Computed values

With r²SCAN+U, we obtain for Ba2La4CuPtO10 (space group Cmmm, no. 65) an average Bader volume of Ba of 23.6 Å3, an average Bader volume of La of 17.3 Å3, an average Bader volume of Cu of 12.1 Å3, an average Bader volume of Pt of 18.8 Å3 and an average Bader volume of O of 13.2 Å3. Calculations on Mg4Ga2Al5 (space group P2/m, no. 10) with DFT (r2SCAN) yield an average Bader volume of Mg of 6.5 Å3, an average Bader volume of Ga of 26.3 Å3 and an average Bader volume of Al of 24.6 Å3.